First-principles data

Calculations on NiNbO4 [I41md] with DFT (r2SCAN) yield a m_e* of 3.55 m₀.
Calculations on CePRh [No. 109] with DFT-PBEsol yield a near-Fermi-level density of states (DOS, window half-width ≈ 0.4 eV) of 2.243 states/eV per atom.
With DFT-PBEsol, we obtain for Rb substituting for K (8-fold site) in K3NbO8 [I-42m] (1 in 12) a ΔE_sub of 0.1 eV.
Calculations on Hf2N6Ti3V [No. 6] with DFT (r2SCAN) yield a lattice constant a of 4.356 Å, a lattice constant b of 4.352 Å and a lattice parameter c of 6.873 Å.
Calculations on Pb substituting for Ge (site 1 of 2) in Ge3Te4 [R-3m] (1 in 12) with DFT (LDA) (remark: doubtful: it includes the strain energy of another functional's geometry) yield a ΔE_sub of -0.1 eV.
With DFT-PBEsol, we obtain for the (010) face of AgCu3Ru2 [No. 38] (3.8 Å film) a near-Fermi-level density of states (DOS, window half-width ≈ 0.2 eV) of 1.668 states/eV per atom.
Calculations on Ge substituting for B in BaBF5 [Pmn21] (1 in 4) with GW (G0W0 from r2SCAN) (remark: doubtful) yield a calculated largest E_g near the Fermi energy of 4.970 eV.
Calculations on B_C in CN2O2Y2 [No. 194] (1 in 6) with optB88-vdW yield a cell spin magnetic moment of 1 μ_B and a maximum site-projected spin moment of 0.336 μ_B.
With vdW-DF3-opt1, we obtain for the (100) surface of HfPd2Si2 [I4/mmm] (7.8 Å film) a work function φ of 4.9 eV.
With DFT (r2SCAN), we obtain for the (10-10) face of Au2CaIn [No. 194] (4.1 Å film) (remark: doubtful) a work function φ of 3.6 eV.
With HSEsol, we obtain for Ni6Au2Sn7Pb5 [Pm] (remark: doubtful: it includes the strain energy of another functional's geometry) a ΔH_mix relative to Ni3AuSn6 (R-3m) and Ni3AuPb6 (R-3m) of 17.92 meV/atom.
Calculations on Cu4HgP2 [No. 12] with DFT (LDA) (remark: doubtful: the cells may differ in a second way, such as a distortion that only some of them made, so their differences needn't come from the stated change) yield a near-Fermi-level density of states (DOS, window half-width ≈ 0.4 eV) of 0.399 states/eV per atom.